Calculated properties

Calculations on BaPdS in Cmcm with DFT-r2SCAN yield a ΔEf of -1.4 eV atom⁻¹. With DFT-HSE06, we obtain for tetragonal Mg38GeO40 in I4/m a mass density of 3.66 g/cm³ and an E_compound − E_competing phases of 17 meV atom⁻¹.